DFT results

formula & space group & case & functional & remark & resistivity ρ at 300 K [μΩ cm] & observed \\
\hline
trigonal In3TePS & P3m1 & - & r²SCAN & - & 26 & - \\
tetragonal ordered Ba0.5Sr0.5NiSi & P4mm & same cell size and shape as BaCaNi2Si2 & PBEsol & - & 40 & - \\
tetragonal V2SiSb3 & P-4m2 & - & r²SCAN & - & 83 & - \\
W3Ag & Pm-3m & - & PBEsol & - & 12 & - \\
Ni2SnSb & P-6m2 & +2.4% biaxial strain in the (0001) plane, other dimensions held & r²SCAN & - & 9 & - \\
orthorhombic ordered W0.75Mo0.25 & Ama2 & - & r²SCAN & - & 15 & - \\
tetragonal LaScAs & P4/nmm & - & PBEsol & - & 58 & - \\
Sr2ZnAl7 & P-4m2 & - & r²SCAN & - & 19 & - \\
tetragonal RuRh3Ga4 & P4/mmm & - & r²SCAN & - & 10 & - \\
LaPtAlSi2 & I4mm & - & r²SCAN & - & 29 & - \\
ZrNi6P4 & P-6m2 & - & r²SCAN & - & 76 & - \\
orthorhombic LaRhGa & Amm2 & - & r²SCAN & - & 49 & - \\
orthorhombic RuCu & Amm2 & - & r²SCAN & - & 47 & - \\
rhombohedral W2C & R-3m & - & PBEsol & - & 12 & W2C (α): resistivity 80 μΩ cm (298 K) \\
hexagonal Ba2NiAuAs2 & P-6m2 & - & PBEsol & - & 29 & - \\
VMo2AlC2 & P63/mmc & on the lattice of TiMo2AlC2 & PBEsol & - & 31 & - \\
monoclinic V2Ti2CN & Pm & - & r²SCAN & - & 59 & - \\
orthorhombic RhCu3 & Pmmm & - & PBEsol & - & 11 & - \\
tetragonal Ta3MoW4 & P4/mmm & - & r²SCAN & - & 5 & - \\
trigonal Nb5TaC3N3 & P3m1 & - & PBEsol & - & 22 & - \\
La2PSe & R-3m & - & PBEsol & - & 19 & - \\
hexagonal CaCuSi2 & P6_3/mmc & - & PBEsol & - & 21 & - \\
cubic Sc3Al & Pm-3m & - & r²SCAN & - & 47 & - \\
rhombohedral Ca2Ag3Sn & R-3m & - & PBEsol & - & 19 & - \\
tetragonal IrCu & I4_1/amd & - & r²SCAN & - & 19 & - \\
IrCu2Zn & I4/mmm & - & PBEsol & - & 11 & - \\
rhombohedral Mg2Ni3In & R-3m & - & PBEsol & - & 20 & - \\
full-Heusler ScNi2Sn & - & - & r²SCAN & - & 44 & - \\
tetragonal Ta2AuMg & P4/mmm & same cell size and shape as Ta2AuAl & PBEsol & doubtful & 18 & - \\
cubic Ti6PdIn & Pm-3 & - & r²SCAN & - & 69 & - \\
orthorhombic Ti2Al & Cmcm & - & r²SCAN & - & 63 & - \\
orthorhombic NbZrTa2Si2 & Fmm2 & - & PBEsol & - & 32 & - \\